2H-ZnS(10-10) surface, 13.3 Å thick film by DFT (PBE) → E_vac − E_VBM 6.01 eV; vs experimental value: ZnS (phase not stated): ionisation energy 7.5 eV (photothreshold)
WSTe (space group R3m), sheet, 2 layers by PBE+D3(BJ) (remark: doubtful) → E_vac − E_VBM 5.70 eV